First-principles data

[CCSD(T)//ωB97X-D3(BJ)] gas-phase dissociative ionization e⁻ + AlH2(NEt2) → AlH2 + NEt2⁺ (rearranged) + 2 e⁻ (remark: not checked against measurements): thermochemical threshold energy at 0 K = 9.20 eV
[PBEsol on HSE06 geometries] alpha-quartz SiO2 [P3221], N on O's site next to interstitial F, charge +1, spin 1/2, about C1 symmetry, nucleus: Si with 3 O at 1.58 Å and 1 N at 1.84 Å, 1.84 Å from the atom with the most spin: net spin on the atom (in its Voronoi cell) = -0.004 electrons
[RPBE] Ir(fcc)/Mo(bcc, 2 ML)/Ir(fcc) stack in the (111)/(110)/(111) orientation, bottom-up layer order, 15:14:15 surface meshes in the common cell, largest strain 1.4%, in-plane misorientation of close-packed rows 11° between layers 1 and 2 and 11° between layers 2 and 3, crystal axes of the two leads aligned (remark: the same calculation in r2SCAN missed its lab check; an idealized interface; a layer is distorted or partly rebuilt; a lower structure may exist): work of adhesion (between the Mo and the upper Ir) = 5.04 J/m²
[r2SCAN+rVV10] epitaxial Pd strained to the in-plane lattice of Mg(0001) (remark: this method missed its lab check on wetting; this method wrongly makes the bulk metal magnetic): energy per atom to add monolayer 1 from the unstrained bulk metal (negative if it wets) = -0.02 eV, energy per atom to add monolayer 2 from the unstrained bulk metal = 0.66 eV, energy per atom to add monolayer 3 from the unstrained bulk metal = 0.26 eV, change in surface energy from the first monolayer, against the bulk metal = -0.05 J/m²
[r2SCAN] 4H-SiC [P63mc], P on C's site next to interstitial C, 4H polytype, charge -1, C1 symmetry, local vibrational mode: the 2nd highest of 2: share of the mode's kinetic energy (on a C 1.47 Å from the defect's C) = 0.39, share of the mode's kinetic energy (on the defect's C) = 0.30, share of the mode's kinetic energy (on a Si 1.70 Å from the defect's C) = 0.09, share of the mode's kinetic energy (on a nearby C) = 0.08, angle of the motion from the c axis (for the defect's C) = 51 degrees
[ωB97M-V//ωB97X-D3(BJ)] gaseous Hf(OMe)3(PH3), name: trimethoxo(phosphine)hafnium (remark: not checked against measurements): adiabatic electron affinity (the anion is in loosely held pieces) = 0.36 eV
[HSE06-D3(BJ)//r2SCAN+rVV10] hydroxylated hexagonal La2O3(0001), with 10.0 OH per nm², reaction O-H* + HfCl4 → O-HfCl3* + HCl, 1.20 nm² cell (remark: r2SCAN+rVV10 missed its lab check on barriers; a higher saddle may lie on the way; includes a rearrangement of the surface; other bonds change too; the saddle may be that of another motion; the slab has a lower form; the surface has many forms, and lower ones may exist): activation barrier (from the adsorbed state) = 1.51 eV
[ωB97X-D3(BJ)] product complex of the gas-phase protolysis Ti(N(CH3)2)4 + CH3OH → Ti(N(CH3)2)3(CH3O) + HN(CH3)2, calculated as a singlet: Ti-N distance (bond that the reaction breaks) = 2.42 Å, Ti-N Mayer bond order (bond that the reaction breaks) = 0.27, H-O distance (bond that the reaction breaks) = 2.71 Å, H-O Mayer bond order (bond that the reaction breaks) = 0.00, Ti-O distance (bond that the reaction forms) = 1.85 Å, Ti-O Mayer bond order (bond that the reaction forms) = 0.93
[r2SCAN] Al-doped Σ13 (320)[001] symmetric tilt GB in fcc Cu, replacing Cu, 4.34 solute atoms per nm²: shortest Al-Cu distance = 2.67 Å, Bader charge of the Al solute = 1.35 e, expansion normal to the boundary, relative to the clean one = 0.08 Å
[HSE06] interstitial O in amorphous In2O3, at a site where it rests at charge 0 as a peroxide ion, with O bonded to In at 2.23 Å, In at 2.31 Å, In at 2.49 Å, and O bonded to In at 2.16 Å, In at 2.43 Å, Fermi level at the conduction band minimum, against ½O2 (remark: a learned potential made the glass; not checked against measurements, and a related check on crystals missed; one site in one model): formation energy (charge 0) = 1.12 eV, formation energy (charge -2) = 0.26 eV
[PBEsol] adsorbate-free (1̄11) face of monoclinic-phase HfO₂, band of the skeletal bend at Hf bonded to three Cl and two O (mixed with the antisymmetric Hf-O stretch of O bonded to three Hf; skeletal bend at Hf bonded to Cl and six O; the higher in wavenumber of 2 such; one mode per cell) at the reacting site after the step HfCl4 → HfCl3* + Cl*, simulation cell of 1.3 nm² (remark: such values missed their lab check in r2SCAN+rVV10; the product may have lower forms; less sure, as it couples to atoms that were held): harmonic wavenumber = 528 cm-1
[RPBE//rev-vdW-DF2] SiF* dissociation to F* and Si* on the Rh(111) surface (remark: not checked against measurements): reaction energy (each species adsorbed separately) = 1.98 eV
[B3LYP-D4/C-PCM with 12 explicit outer waters] [WO₃F(OH)]²⁻(aq), trigonal-bipyramidal geometry, singlet state: mean bond length from W to F = 2.200 Å, mean bond length from W to oxo = 1.774 Å, mean bond length from W to hydroxide = 1.983 Å, number of hydrogen bonds donated to the outer waters = 1, number of hydrogen bonds accepted from the outer waters = 9
[rev-vdW-DF2] AlH₃ on the mixed aluminum/iridium-terminated IrAl (110) surface (remark: a bond is so stretched that an adsorbate may be little more than its pieces): zero-point energy change on adsorption = 0.08 eV, net Bader charge on the adsorbate = 0.91 e, work function change on adsorption (one adsorbate per 1.02 nm²) = -0.30 eV, highest harmonic wavenumber of the adsorbate = 1946 cm-1
[detailed balance with unit sticking on r2SCAN+rVV10//rev-vdW-DF2] adsorbed AlBr(N(CH₃)₂)2 on the aluminum-terminated (110) surface of Al₃Ta (remark: the same calculation in rev-vdW-DF2 missed its lab check on binding energies): log10 of the desorption rate constant in s⁻¹ (200 °C) = -14.9, log10 of the desorption rate constant in s⁻¹ (300 °C) = -8.9, log10 of the desorption rate constant in s⁻¹ (400 °C) = -4.6
[DD-PBE0] F occupying the oxygen site in amorphous 1:3:6 In-Ga-Zn oxide, threefold O site in the pristine host, with Ga at 1.83 Å, Zn at 2.04 Å and In at 2.13 Å (remark: a learned potential made the glass; not checked against measurements; one site in one model): transition level below conduction band (+1/-1) = -0.02 eV
[ωB97M-V//ωB97X-D3(BJ)] gas-phase dissociative electron attachment e⁻ + GeMe(SiH3) → GeMe + SiH3⁻ (remark: not checked against measurements): thermochemical threshold energy at 0 K = 0.95 eV
[r2SCAN-D4//ωB97X-D3(BJ)] electron-impact ion-pair formation from gas-phase MoOCl₄ giving MoCl₄⁺ and O⁻ (remark: not checked against measurements): thermochemical threshold energy at 0 K = 12.10 eV
[HSE06] β-Si₃N₄, S hopping between interstitial positions, path: the lowest for long-range travel along one line, charge -2 (remark: a rival form or path lies close; not checked against measurements): lowest principal value of the saddle's elastic dipole less the ground state's orientation average (positive if it expands the crystal) = -2.7 eV, middle principal value of the saddle's elastic dipole less the ground state's orientation average (positive if it expands the crystal) = -0.9 eV, highest principal value of the saddle's elastic dipole less the ground state's orientation average (positive if it expands the crystal) = 3.1 eV
[CCSD(T)//ωB97X-D3(BJ)] gas-phase electron-impact dissociative ionization SbH₂(NH₂) + e⁻ → NH₂⁺ + SbH₂ + 2e⁻ (remark: not checked against measurements): thermochemical threshold energy at 0 K = 13.67 eV
[RPBE ΔSCF on r2SCAN+rVV10 geometries] bare NiSi(010), in the setting Pnma, whose b is the shortest axis, C atom (bonded to 3 H and C; one of 2 alike) of intact adsorbed acetone, coverage 0.89 per nm² (remark: its lab check passed, but had no case like this; the thin slab distorts; the surface is metastable, as it has a lower form): core-level C 1s binding energy (from the Fermi level, calibrated to one measured line) = 284.27 eV
[r2SCAN ΔSCF on r2SCAN+rVV10 geometries] bare Ir(111), Si atom (bonded to N and 3 C) of intact adsorbed SiMe3(NMe2), coverage 0.98 per nm² (remark: its lab check passed, but had no case like this): core-level Si 2p3/2 binding energy (from the Fermi level, calibrated to one measured line) = 100.78 eV
[r2SCAN+rVV10] short-circuited SrRuO₃/BaTiO₃/SrRuO₃ (001) capacitor with a tetragonal P4mm film and SrO-terminated electrodes, thickness 17 cation planes, terminated by TiO₂, in-plane biaxial strain -0.6%, SrRuO₃ in the cubic perovskite structure strained to match the ferroelectric, abrupt junctions, single-domain state, plane 1 at the interface that P points away from (remark: not checked against measurements): mean cation Bader charge in cation plane 13 = 2.30 e, mean cation Bader charge in cation plane 14 = 1.56 e, mean cation Bader charge in cation plane 15 = 2.30 e, mean cation Bader charge in cation plane 16 = 1.56 e, mean cation Bader charge in cation plane 17 = 2.29 e
[ωB97M-V/SMD//B3LYP-D4] H₂O₂-induced oxidation in water of the In–P linkage in an InCl₂(H₂O)–PH₂ cluster representing InP, extra explicit H2O: 3, etchant: 1 mol/L, path: alternative to lowest found, mechanism: multistep oxidation (remark: this method missed its lab check; probably too high, as this functional overestimates saddles with a long O-O bond; the metal has fewer neighbors than in many solids, so may react far more easily than its film; the metal may hold too few waters; ωB97M-V's barriers on metals are below measured ones): Gibbs energy barrier at 25 °C (largest rise from the reactants or any minimum reached first) = 117.5 kJ/mol
[RPBE ΔSCF on r2SCAN+rVV10 geometries] clean c-TaN(100) with a distorted structure, O atom (bonded to 2 Ta of the surface; one of 2 alike) of reacted O3 (split into 3 × O (on Ta)), adsorbed at an areal density of 0.65/nm² (remark: not checked against measurements; the thin slab distorts; the surface is metastable, as it has a lower form; the slab is probably too thin, so it may be 0.4 eV off; other products may be lower): core-level O 1s binding-energy shift (relative to O bonded to O in gaseous O3, after adding the adsorbate-free surface's work function) = -8.27 eV
[r2SCAN+rVV10] w-GaN:B with B at 4.17% of cation sites, single-domain (0001) epitaxial film, -2% biaxial strain, alloy modeled by one Ga₄₆B₂N₄₈ SQS: clamped-ion piezoelectric constant e33 = -0.93 C/m², internal-strain part of the piezoelectric constant e33 = 1.43 C/m², clamped-ion elastic constant C33 = 516 GPa
[HSE06 on r2SCAN geometries] Te-doped InP (F-43m, 7.3×10²⁰ cm⁻³, 3.7% of P sites substituted), regular array of uncharged dopant atoms, r2SCAN+rVV10-optimized cell of the undoped host, spin-orbit effects omitted (remark: this method missed its lab check): theoretical change in the band gap (undoped host with as many electrons in jellium) = -0.043 eV
[HSE06 (partly with r2SCAN force constants) + T-matrix and Boltzmann transport] monoclinic ZrO₂, H substitutional on O, O_3c site, defect charge +1, N_def = 1×10²⁰ cm⁻³, scattering by carriers omitted, BTE-RTA, 300 K (remark: the same calculation in r2SCAN missed its lab check on dopants that give free carriers; the defect's scattering is probably a little low; the host's anharmonic force constants fit less well than usual): phonon frequency (below which 50% of the heat is carried) = 2.8 THz, phonon mean free path (below which 50% of the heat is carried) = 31 nm
[r2SCAN+rVV10] Pca2₁ ZrO₂ with 6.25% Gd on cation sites, compensated by vacancies on 1.56% of O sites, (001) epitaxial film, biaxial strain of +3%, alloy modelled by one Zr₃₀Gd₂O₆₃ SQS, spatially uniform switching via a tetragonal structure (remark: not checked against measurements; the path passes a structure below both polar states; the tetragonal structure is no minimum here, so the path may pass by others): switching barrier = 13.7 meV per formula unit
[vdW-DF2] HF on clean Ru(101̄0), non-dissociative adsorption, θ = 1.09 nm⁻² (remark: the same calculation in r2SCAN+rVV10 missed its lab check): adsorption energy (negative if bound) = -0.25 eV
[rev-vdW-DF2] the reaction CH3CHCH* → CH2CHCH* + H* on Al/Rh-terminated RhAl(110) (remark: not checked against measurements): reaction energy (each species adsorbed separately) = 0.27 eV
[LC-ωPBE-D3(BJ)/SMD//B3LYP-D4] H₃PO₄ + GaCl₂(PH₂)(H₂O) = P(O)(OH)₂(OGaCl₂(H₂O)) + PH₃ (aqueous, forward reaction), undissociated species, c = 1 mol/L, pure H2O as implicit solvent only (remark: checked against only a few measurements): Gibbs energy of reaction at 25 °C = -43.0 kJ/mol